When VCr3Fe5 (Imm2) is calculated with r2SCAN (remark: doubtful), the mean separation ⟨d⟩ between iron and its 8 closest neighbors is 2.495 angstrom.